| compound | space group | system | functional | remark | in-plane normal stress (along [001], at the highest stress, positive in tension) [GPa] | in-plane normal stress (perpendicular to [001] in the plane, at the highest stress, positive in tension) [GPa] | shortest Al-Al distance (among the unstrained crystal's neighbours, at the highest stress) [Å] | longest Al-Al distance (among the unstrained crystal's neighbours, at the highest stress) [Å] | shortest Pt-Al distance (among the unstrained crystal's neighbours, at the highest stress) [Å] | longest Pt-Al distance (among the unstrained crystal's neighbours, at the highest stress) [Å] |
|---|---|---|---|---|---|---|---|---|---|---|
| PtAl2 | Fm-3m, #225 | fluorite-type structure, in biaxial tension in (110), equal strains in the plane, free along its normal | DFT-r2SCAN | past the first instability in r2SCAN | 3.42 | 7.50 | 2.85 | 3.35 | 2.56 | 2.61 |